Simulation summary

compound  system  functional  remark  ¹⁷O quadrupole coupling C_Q (eQV_zz/h) [MHz]
amorphous InGaZnO4 of low density (4.75 g/cm³)  O atom (bonded to 1 In, 1 Ga and 1 Zn at 1.78 to 2.07 Å), defect-free, quenched sample 3  LAK on r2SCAN geometries  such values missed their lab check; a learned potential made the glass; the sign means little, as η is near 1  4.36